Calculated properties

Q: What does LDA give for NaCaLaBr6 (P3) (-0.75% biaxial strain in the (11-20) plane)?
A: The calculated smallest direct gap is 3.156 eV.

Q: What does r²SCAN+SOC give for HfPt2Se4Te2 (P-3m1, trigonal) (on the lattice of TiPt2Se4Te2) (remark: doubtful)?
A: The density of states within about 0.2 eV of the Fermi energy is 0.271 states/eV per atom.

Task: estimate the HISS+SOC result for NaHClBr (Cm, monoclinic) (-0.75% biaxial strain in the (100) plane).
Answer: calculated VBM–CBM gap 6.2 eV

Q: What does PBEsol give for Hf2CAs (P63/mmc, hexagonal)?
A: The bulk modulus K is 181 GPa.

Q: What does LDA give for RuIrAu2 (I-4m2, tetragonal)?
A: The Debye temperature from elastic wave velocities is 255.7 K.

Q: What does HSE06 give for ordered Hf0.75Zr0.25O2 (P2/m, monoclinic)?
A: The calculated smallest direct gap is 5.419 eV.

Q: What does PBEsol give for ordered GeS0.4Te0.6 (Cm, monoclinic)?
A: The harmonic mean of the directional hole effective masses is 0.086 m_e, the G_VRH is 30.12 GPa, the VRH Young's modulus is 73.71 GPa, the ν_VRH is 0.224 and the polycrystalline longitudinal sound velocity is 3.843 km s⁻¹.

Q: What does AM05 give for InPbSb2 (R-3m, rhombohedral)?
A: The lowest q = 0 optical phonon frequency ν_opt (minus sign if imaginary) is 69.16 1/cm.